compound	system	method	remark	result
bare wurtzite ZnO(10-10)	ordered monolayer of the thiol C4H10S (R-SH → RS* + H*, R = butyl, H* on a surface anion), 3.98 molecules per nm², 2 per cell	rev-vdW-DF2	not checked against measurements	reaction energy per molecule relative to the uncoated surface and gas-phase molecules (negative = favorable) -2.10 eV; reaction energy per unit area relative to the uncoated surface and gas-phase molecules (negative = favorable) -8.4 eV/nm²
clean Ru(0001) single-crystal surface	ordered monolayer of the thiol C7H8S (R-SH → RS* + ½ H2, R = benzyl), 4.54 molecules/nm², 2 per cell	BEEF-vdW on rev-vdW-DF2 geometries	not checked against measurements	reaction energy per molecule relative to the uncoated surface and gas-phase molecules (negative = favorable) -1.82 eV; bare-surface work function Φ0 5.23 eV
clean monoclinic WO3(001)	ordered monolayer of the sulfonic acid C12H26O3S (R-SO3H → RSO3* + H*, R = dodecyl, H* on a surface anion), 3.69 molecules/nm², 2 per cell	rev-vdW-DF2	not checked against measurements; protons moved, so the layer isn't quite the equation's product	reaction energy per molecule relative to the uncoated surface and gas-phase molecules (negative = favorable) -2.22 eV; reaction energy per unit area relative to the uncoated surface and gas-phase molecules (negative = favorable) -8.2 eV/nm²
clean W(110) single-crystal surface	ordered monolayer of the phosphonic acid C6H7O3P (R-PO(OH)2 → RPO3H* + ½ H2, R = phenyl), 3.54 molecules/nm², 1 per cell	rev-vdW-DF2	not checked against measurements	reaction energy per molecule relative to the uncoated surface and gas-phase molecules (negative = favorable) -3.01 eV; reaction energy per unit area relative to the uncoated surface and gas-phase molecules (negative = favorable) -10.6 eV/nm²; bare-surface work function Φ0 5.10 eV